Calculations on HfNiP (space group P63/mmc) with r2SCAN meta-GGA yield a heat of formation of -1.16 eV/atom.